Computed values

Calculations on InHfPd₂ (Fm-3m) with r2SCAN0 yield a net magnetization of 0.00 μB per atom.
With r2SCANh, we obtain for dwornikite (NiSO₄·H₂O) a Ni spin magnetic moment ms of 1.73 μB.